Q: What does PBEsol give for P substituting for O (PO) (next to 3 Nb) in R-niobium pentoxide (C2/m) (on 1 of 30 sublattice sites)?
A: The ΔE_sub is 6.61 eV.

Q: What does PET-OMat-S (machine-learned potential) give for Lu substituting for Sn (LuSn) in Ti₅Sn₃ intermetallic (P6₃/mcm) (on 1 of 12 sublattice sites)?
A: The ΔE_sub is 2.50 eV.

Q: What does MACE-MPA-0 (machine-learned potential) give for Er substituting for La (ErLa) in orthorhombic lanthanum gallate (Pnma) (on 1 of 8 sublattice sites)?
A: The ΔE_sub is 0.09 eV.

Task: estimate the r2SCAN+rVV10 result for F substituting for N (FN) (next to 6 Mo) in NbMo₂CrN₄ (niobium molybdenum chromium nitride) (P3m1) (on 1 of 16 sublattice sites).
Answer: ΔE_sub 0.98 eV

Q: What does PBEsol give for substitutional C (CSi) in silicon-III (on 1 of 64 sublattice sites)?
A: The ΔE_sub is 1.21 eV.

Task: estimate the HSE06 result for Se substituting for As (next to 1 As and 5 In) in InGaAs2 (Amm2) (1 in 24) (remark: doubtful: the cells may differ in a second way, such as a distortion that only some of them made, so their differences needn't come from the stated change).
Answer: ΔE_sub -0.71 eV

Q: What does r²SCAN give for Sb substituting for Bi (site 1 of 2) in Ca2Bi2O7 (Imma) (1 in 8) (remark: doubtful)?
A: The ΔE_sub is -2.49 eV.

Task: estimate the MACE-MPA-0 (machine-learned potential) result for Bi substituting for Cd (BiCd) in sphalerite-type cadmium selenide (on 1 of 16 sublattice sites).
Answer: ΔE_sub 1.52 eV

Task: estimate the LDA result for Ca substituting for Ba (CaBa) in Ba₂BiI (barium bismuth iodide) (R3̄m) (on 1 of 14 sublattice sites) (remark: doubtful: it includes the strain energy of another functional's geometry).
Answer: ΔE_sub 0.44 eV

Q: What does optB88-vdW give for Sc substituting for Ti (ScTi) in TiTaCo₃Cu intermetallic (R3m) (on 1 of 4 sublattice sites) (remark: doubtful: it includes the strain energy of another functional's geometry)?
A: The ΔE_sub is -0.16 eV.

Q: What does r²SCAN give for Ta substituting for Nb in Nb4NiAs (P4/mcc) (1 in 16)?
A: The ΔE_sub is 0.03 eV.

Task: estimate the r2SCAN+rVV10 result for Sb substituting for Te (SbTe) (site 1 of 3) in ordered W₀.₅Mo₀.₅S₀.₅Te₁.₅ (Cm) (on 1 of 12 sublattice sites).
Answer: ΔE_sub 1.19 eV

Q: What does PET-MAD-S 1.6 (machine-learned potential) give for As substituting for Si (AsSi) (site 6 of 11) in SnSi₁₁ (tin silicide) (Pm) (on 1 of 22 sublattice sites)?
A: The ΔE_sub is 0.13 eV.

Q: What does OFR2 give for Se substituting for B (SeB) (site 4 of 4) in W₃CrB₄ (tungsten chromium boride) (P1) (on 1 of 16 sublattice sites) (remark: doubtful: it includes the strain energy of another functional's geometry)?
A: The ΔE_sub is 4.83 eV.

Task: estimate the BEEF-vdW result for Hg substituting for In (HgIn) in Sr₂Cu₃InGe₄ (strontium copper indium germanide) (P4̄m2) (on 1 of 4 sublattice sites) (remark: doubtful: it includes the strain energy of another functional's geometry).
Answer: ΔE_sub 0.58 eV

Task: estimate the HSE06 result for Nb substituting for Ta in TiTaMo2 (P4/mmm) (1 in 8).
Answer: ΔE_sub 0.06 eV

Q: What does rev-vdW-DF2 give for Na substituting for Zr (NaZr) in ordered Hf₀.₅Zr₀.₅B₂ (P6/mmm) (on 1 of 4 sublattice sites) (remark: doubtful: it includes the strain energy of another functional's geometry)?
A: The ΔE_sub is 4.61 eV.

Task: estimate the PBEsol result for Co substituting for Pt (site 3 of 4) in TiPt4Pd3Si8 (Pm) (1 in 8).
Answer: ΔE_sub 0.49 eV

Q: What does rVV10 give for Mn substituting for Bi in Bi2Sb2SeTe5 (C2/m) (1 in 6)?
A: The ΔE_sub is 0.79 eV.

Task: estimate the HSE06 result for I substituting for S (site 1 of 2) in a sheet of Pt3TeS4Se (1 in 16) (remark: doubtful: it includes the strain energy of another functional's geometry).
Answer: ΔE_sub 1.04 eV

Task: estimate the r2SCAN+D3(BJ)-ATM result for Ta substituting for Ga (TaGa) in chalcopyrite copper gallium diselenide (on 1 of 10 sublattice sites) (remark: doubtful: it includes the strain energy of another functional's geometry).
Answer: ΔE_sub 1.70 eV

Q: What does HSE06 give for Au substituting for Ir in IrCoCu2Al6 (P3m1) (1 in 4)?
A: The ΔE_sub is 1.64 eV.

Q: What does r2SCAN+SOC give for In substituting for Si (InSi) in Co₂HfSi₂ (cobalt hafnium silicide) (I4/mmm) (on 1 of 10 sublattice sites) (remark: doubtful: it includes the strain energy of another functional's geometry)?
A: The ΔE_sub is 3.14 eV.

Task: estimate the r2SCAN+SOC result for Cd substituting for In (CdIn) (12-fold site) in YAgIn₅ intermetallic (P4/mmm) (on 1 of 20 sublattice sites).
Answer: ΔE_sub -0.04 eV